## InGaZnO4 (amorphous, quench rate = 270 K/ps), H atom (neighbours Zn at 1.75 Å (which has 3 O), Zn at 1.78 Å (3 O), Ga at 2.05 Å (3 O); nearest O at 2.48 and 2.53 Å; H at 2.20 Å) at an O vacancy holding two H (charge 0; as two H on metals; the missing O was bonded to 1 In, 1 Ga and 2 Zn; nearest metals Ga at 1.8 Å, Zn at 2.0 Å, In at 2.2 Å, Zn at 2.3 Å and In at 3.6 Å)
LAK on r2SCAN geometries results
remark: such values missed their lab check, which had only other elements; a learned potential made the glass
²H quadrupolar coupling constant (C_Q): -0.038 MHz
EFG tensor asymmetry: 0.25